Computed values

With ωB97M-V/SMD//B3LYP-D4, we obtain for the first transition state for acid hydrolysis with H3O⁺ of the InAs cluster model In(OH)2(H2O)-AsH2 at its In-As bond, in water (no further explicit waters, etchant at 1 mol/L, hydrolysis; at this point: 2 H transfers) a In-As Wiberg bond order (bond to the leaving group) of 0.81, an intrinsic atomic orbital charge on the central In of 1.46 e and an intrinsic atomic orbital charge on the leaving As of 0.11 e.